r²SCAN+U gives UCaLiF₈ in I-4 a constant-volume specific heat capacity at 298 K of 0.534 J/g·K. DFT-r2SCAN predicts that Nb₄SrBaO₁₂ in P4/mmm (remark: has imaginary modes; without LO-TO splitting) has a highest phonon wavenumber at q = 0 (without LO–TO splitting) of 916 cm⁻¹.